DFT results

Calculations on ZnLi<sub>2</sub>Si(0001) [No. 194] (d<sub>slab</sub> = 8.1 Å) with rVV10 yield a density of states within about 0.2 eV of the Fermi level of 0.105 states/eV per atom.
Calculations on the (010) surface of CoCu2Al4 [Cm] (4.1 Å film) with HISS yield a density of states within about 0.2 eV of the Fermi level of 0.254 states/eV per atom and a largest spin moment on one atom of 1.744 μB.
With DFT (r2SCAN), we obtain for Ag4ZnIn2 [C2/m] a density of states within about 0.2 eV of the Fermi level of 0.290 states/eV per atom.
Calculations on NbTiHfSi<sub>6</sub>(110) [No. 44] (d<sub>slab</sub> = 9.1 Å) with r2SCAN+SOC yield a density of states within about 0.2 eV of the Fermi level of 0.476 states/eV per atom.
Calculations on Ni<sub>3</sub>Fe<sub>2</sub>Mn<sub>5</sub>(110) [No. 65] (d<sub>slab</sub> = 4.6 Å) with DFT (r2SCAN) (remark: doubtful: this method may have relaxed the cell to another structure than the given one) yield a density of states within about 0.2 eV of the Fermi level of 0.574 states/eV per atom, a spin polarisation near the Fermi level of -27.59 % and a largest spin moment on one atom of 4.056 μB.
With MS-B86bl, we obtain for Rh<sub>3</sub>ZrY<sub>2</sub> [No. 164] a density of states within about 0.2 eV of the Fermi level of 0.633 states/eV per atom.
Calculations on the (100) surface of Ni2HfGe2 [I4/mmm] (5.7 Å film) with DFT (r2SCAN) (remark: doubtful) yield a density of states within about 0.2 eV of the Fermi level of 0.663 states/eV per atom.
Calculations on SnNiY(10-10) [No. 189] (d<sub>slab</sub> = 18.7 Å) with DFT (r2SCAN) yield a density of states within about 0.2 eV of the Fermi level of 0.533 states/eV per atom.
Calculations on a thin (0001)-oriented layer of AgRu<sub>2</sub>Y<sub>4</sub> (thickness: approx. 8 Å, indexing: ordered cell, substitution: La for outermost Y) with DFT (LDA) yield a density of states within about 0.2 eV of the Fermi level of 0.549 states/eV per atom.
Calculations on Sn<sub>4</sub>CuAu<sub>2</sub>(110) [No. 12] (d<sub>slab</sub> = 11.6 Å) with DFT-PBEsol yield a density of states within about 0.2 eV of the Fermi level of 0.419 states/eV per atom.
With DFT (r2SCAN), we obtain for PtFeHf<sub>4</sub>(101) [No. 124] (d<sub>slab</sub> = 8.3 Å) a density of states within about 0.2 eV of the Fermi level of 0.978 states/eV per atom.
With DFT-PBEsol, we obtain for AlPd<sub>2</sub>Sr [No. 194] a density of states within about 0.2 eV of the Fermi level of 0.438 states/eV per atom.
With DFT (r2SCAN), we obtain for AgPt<sub>2</sub>(100) [No. 11] (d<sub>slab</sub> = 8.1 Å) a density of states within about 0.2 eV of the Fermi level of 1.110 states/eV per atom.
Calculations on TiMo8 [I4/mmm] with r2SCAN+SOC yield a density of states within about 0.2 eV of the Fermi level of 0.492 states/eV per atom.
With HISS, we obtain for the (10-10) surface of Mn5Ir [P-62m] (11.3 Å film) a density of states within about 0.2 eV of the Fermi level of 0.478 states/eV per atom.
With SOGGA, we obtain for TlHgF<sub>6</sub> [No. 2] (remark: doubtful: the average over energy may be far from the value at the Fermi level itself, and can even change the other way) a density of states within about 0.2 eV of the Fermi level of 0.618 states/eV per atom.
Calculations on CaSrSi<sub>4</sub> [No. 119] with r2SCAN+SOC yield a density of states within about 0.2 eV of the Fermi level of 0.258 states/eV per atom.
Calculations on CeHg3 [P63/mmc] with DFT-PBEsol yield a density of states within about 0.2 eV of the Fermi level of 2.701 states/eV per atom, a spin polarisation near the Fermi level of 67.93 % and a largest spin moment on one atom of 0.722 μB.
With HISS, we obtain for Ir<sub>4</sub>Sc<sub>5</sub>Mg [No. 123] a density of states within about 0.2 eV of the Fermi level of 0.233 states/eV per atom.
Calculations on AlCo<sub>2</sub>Si(110) [No. 225] (d<sub>slab</sub> = 7.9 Å) with BEEF-vdW yield a density of states within about 0.2 eV of the Fermi level of 0.536 states/eV per atom and a largest spin moment on one atom of 0.000 μB.
With DFT-PBEsol, we obtain for a (11-20) film of YHf2N3 (about 10 Å thick (on the ordered crystal's own axes)) a density of states within about 0.2 eV of the Fermi level of 0.453 states/eV per atom.
Calculations on Mn<sub>2</sub>Nb Laves phase(10-10) (d<sub>slab</sub> = 4.1 Å) with DFT (LDA) yield a density of states within about 0.2 eV of the Fermi level of 1.600 states/eV per atom, a spin polarisation near the Fermi level of -16.93 % and a largest spin moment on one atom of 3.033 μB.
With DFT (r2SCAN), we obtain for the (11-20) surface of WMo3Ru4 [P-6m2] (4.1 Å film) a density of states within about 0.2 eV of the Fermi level of 1.101 states/eV per atom.
Calculations on V<sub>2</sub>Se<sub>3</sub>(100) [No. 2] (d<sub>slab</sub> = 12.3 Å) with DFT-PBEsol (remark: not the ground state; doubtful) yield a density of states within about 0.2 eV of the Fermi level of 0.551 states/eV per atom, a spin polarisation near the Fermi level of 18.66 % and a largest spin moment on one atom of 1.544 μB.